Compound, Space group, Theory, Remark, net spin moment [Bohr magnetons per atom]
AgZnAlO3, C2/m, DFT (r2SCAN), -, 0.00
YNb3O6, Cm, DFT (r2SCAN), -, 0.00
MgSn2P2, P-3m1, r²SCAN+rVV10, -, 0.00
TcAu2Tl5, P321, DFT (r2SCAN), -, 0.00
Ba4CoFeN4, Cm, hybrid DFT (HSE06), the magnetic order is undecided, 0.00
Mg3Si2S6, P-31c, r²SCAN+rVV10, -, 0.00
Au3IrOF4, P-1, DFT (r2SCAN), -, 0.02
Ti2Ni3Bi3, P3112, r²SCAN+rVV10, the magnetic order is undecided, 0.02
Mn3Si (trimanganese silicide), I4/mmm, r²SCAN+rVV10, -, 0.27
SrZn3O4, Pmn21, DFT (r2SCAN), -, 0.00
TiRu2O7, Pnma, r²SCAN+rVV10, -, 0.00
Y3CuAs2O2, Amm2, r²SCAN+rVV10, -, 0.00
AuAlSi2, Pm, DFT (r2SCAN), -, 0.00
In2AlAs3, I-4m2, r²SCAN+rVV10, -, 0.00
WMo2N, P21/m, DFT (r2SCAN), -, 0.00
FeTi2O6, P42/mnm, r²SCAN+U, -, 0.00